{"formula": "crystalline Ti3AlN4 on amorphous ZrO2", "xc": "r2SCAN with HSE06 band edges", "remark": "a learned potential made the glass; doubtful", "p-type Schottky barrier [eV]": 4.301}
{"formula": "a-Sr2Y2O5/GaN insulator-semiconductor interface", "xc": "r2SCAN with hybrid band edges", "remark": "a learned potential made the glass", "hole injection barrier [eV]": 0.497}
{"formula": "Ru(10-11)/Bi2Se3 monolayer", "xc": "r2SCAN+rVV10 with HSE06 band edges", "remark": "the sheet didn't stay whole; this method failed a lab check: a barrier's change between two contacts, against spectra", "p-type Schottky barrier [eV]": 1.527}
{"formula": "largely disordered AlZr on amorphous Al2O3 with 4.5 O/nm² between them", "xc": "r2SCAN with HSE06 band edges", "remark": "a learned potential made the glass; doubtful", "p-type Schottky barrier [eV]": 4.699}